| crystal | symmetry | system | functional | theoretical direct band gap [eV] |
|---|---|---|---|---|
| Hf3Zr2S5Se5 | Cm, monoclinic | 2D form, 2-layer slab | r²SCAN+D3(BJ) | 1.002 |